Calculated properties

| Compound | Space group | Theory | Result |
|---|---|---|---|
| Pb2MoO5 | C2/m | r²SCAN | average QTAIM charge of Pb 1.43 e; average QTAIM charge of Mo 2.68 e; average QTAIM charge of O -1.11 e |
| Pd9Cu2Te | P4/mmm | r²SCAN | average QTAIM charge of Pd -0.11 e; average QTAIM charge of Cu 0.31 e; average QTAIM charge of Te 0.39 e |
| ZrNbO4 | I41md | r²SCAN | average QTAIM charge of Zr 2.67 e; average QTAIM charge of Nb 2.56 e; average QTAIM charge of O -1.31 e |
| CsCaHgCl5 | C2/c | r2SCAN+rVV10 | average QTAIM charge of Cs 0.88 e; average QTAIM charge of Ca 1.60 e; average QTAIM charge of Hg 0.91 e; average QTAIM charge of Cl -0.68 e |
| Cr1 P1 Pd4 Pt1 | P4/mmm | r²SCAN | average QTAIM charge of Cr 1.05 e; average QTAIM charge of Pd -0.11 e; average QTAIM charge of Pt -0.71 e; average QTAIM charge of P 0.10 e |
| C₂₆H₂₄Cl₂CoN₈O₁₀S₂ | P1̄ | r2SCAN+rVV10 | average QTAIM charge of Cl 3.29 e |
| Al1 Mg1 Sc3 | Cmcm | r²SCAN | average QTAIM charge of Sc 0.97 e; average QTAIM charge of Mg 0.53 e; average QTAIM charge of Al -3.08 e |
| Cu7 La3 Si4 | C2/m | r²SCAN | average QTAIM charge of La 1.46 e; average QTAIM charge of Cu -0.27 e; average QTAIM charge of Si -0.63 e |
| At3 Br2 Cl6 Sb1 | P1̄ | r2SCAN+rVV10 | average QTAIM charge of Sb 2.33 e; average QTAIM charge of At 0.45 e; average QTAIM charge of Br -0.29 e; average QTAIM charge of Cl -0.51 e |
| Al2 In3 Y3 | Cmcm | r²SCAN | average QTAIM charge of Y 1.51 e; average QTAIM charge of In -1.39 e; average QTAIM charge of Al -0.17 e |
| Ag6 Ga1 | R3̄ | r²SCAN | average QTAIM charge of Ag -0.04 e; average QTAIM charge of Ga 0.23 e |
| Cd1 P1 Sb1 Sr2 | Cmc2₁ | r2SCAN+rVV10 | average QTAIM charge of Sr 1.42 e; average QTAIM charge of Cd 0.23 e; average QTAIM charge of Sb -1.50 e; average QTAIM charge of P -1.57 e |
| Cu1 Ge2 P3 | Imm2 | r²SCAN | average QTAIM charge of Cu 0.27 e; average QTAIM charge of Ge 0.73 e; average QTAIM charge of P -0.57 e |
| C₆H₃ClF₃NO | P2₁/c | r2SCAN+rVV10 | average QTAIM charge of C 0.67 e; average QTAIM charge of H 0.27 e; average QTAIM charge of O -1.25 e; average QTAIM charge of N -1.34 e; average QTAIM charge of Cl -0.21 e; average QTAIM charge of F -0.67 e |
| Na3Li4Sn2 | P-3m1 | r²SCAN | average QTAIM charge of Na 0.74 e; average QTAIM charge of Li 0.85 e; average QTAIM charge of Sn -2.81 e |
| MoPd5Au4 | P4/mmm | r²SCAN | average QTAIM charge of Mo 0.78 e; average QTAIM charge of Pd -0.08 e; average QTAIM charge of Au -0.09 e |